Simulation summary

HSE06 on r²SCAN geometries predicts that a Zn atom (with a share of the trapped electrons; neighbours O at 1.99, 1.99 and 2.19 Å; nearest metal In at 2.55 Å; 1.61 Å from the defect) at an O vacancy holding one H (charge -1; as H on metal; the missing O was bonded to 3 In and 1 Zn; nearest metals Zn at 1.6 Å, In at 1.9 Å, In at 2.4 Å, In at 2.4 Å and Ga at 3.5 Å) in amorphous form of InGaZnO4 (remark: such values missed their lab check; a learned potential made the glass; metals trap two of the electrons, and in HSE06 such forms are almost never as stable as charge +1) has a quadrupole coupling C_Q of ⁶⁷Zn of 27.6 MHz and a field-gradient asymmetry η of 0.41.